First-principles data

Crystal, System, Theory, Remark, Result
"In-Ga-Zn oxide (amorphous, 1:3:2 metal atomic ratio)", "O vacancy holding one H (charge 0; as H on metal; the missing O was bonded to 1 In and 2 Ga; nearest metals Ga at 1.7 Å, In at 2.2 Å, Ga at 2.8 Å, Ga at 2.8 Å and Ga at 3.3 Å)", DFT-HSE06, not checked against measurements; a learned potential made the glass, energy relative to the average of the two neighboring charge states (positive if this form is never stable) 1.57 eV
a-GaZnO (Ga:Zn = 5:1), "O vacancy (charge +1; the missing O was bonded to 3 Ga; nearest metals Ga at 1.5 Å, Ga at 1.7 Å, Ga at 3.0 Å, Ga at 3.2 Å and Ga at 3.6 Å)", DFT-HSE06, not checked against measurements; a learned potential made the glass, energy relative to the average of the two neighboring charge states (positive if this form is never stable) 1.00 eV
a-InZnO (In:Zn = 1:5), "interstitial H (charge 0; as H on metal; nearest metals Zn at 1.7 Å, Zn at 1.7 Å, Zn at 2.4 Å, Zn at 2.5 Å and Zn at 2.9 Å)", DFT-HSE06, not checked against measurements; a learned potential made the glass; the structure isn't a minimum in HSE06, "energy relative to the average of the two neighboring charge states, positive if this configuration is never stable, with only the hydride counted at -1 2.02 eV"
"In-Ga-Zn oxide (amorphous, 3:2:1 metal atomic ratio)", "interstitial H (charge 0; as H on metal; nearest metals Zn at 1.7 Å, Zn at 2.3 Å, Ga at 2.9 Å, Ga at 3.2 Å and Ga at 3.3 Å)", DFT-HSE06, not checked against measurements; a learned potential made the glass; the structure isn't a minimum in HSE06, "energy relative to the average of the two neighboring charge states, positive if this configuration is never stable, with only the hydride counted at -1 1.90 eV"
a-GaZnO (Ga:Zn = 1:1), "O vacancy (charge +1; the missing O was bonded to 1 Ga and 2 Zn; nearest metals Ga at 1.5 Å, Zn at 2.1 Å, Zn at 2.2 Å, Ga at 2.9 Å and Ga at 3.2 Å)", DFT-HSE06, not checked against measurements; a learned potential made the glass, energy relative to the average of the two neighboring charge states (positive if this form is never stable) 0.76 eV
"In-Ga-Zn oxide (amorphous, 1:4:1 metal atomic ratio)", "O vacancy holding one H (charge 0; as H on metal; the missing O was bonded to 1 In, 1 Ga and 1 Zn; nearest metals In at 1.9 Å, Ga at 1.9 Å, Zn at 2.3 Å, Ga at 3.5 Å and Ga at 3.7 Å)", DFT-HSE06, not checked against measurements; a learned potential made the glass; it may ionize in a larger cell, energy relative to the average of the two neighboring charge states (positive if this form is never stable) 1.26 eV